Computed values

We ran DFT-HSE06 on BiAlSbO6 (P-31c) and found that its calculated band gap is 0.00 eV.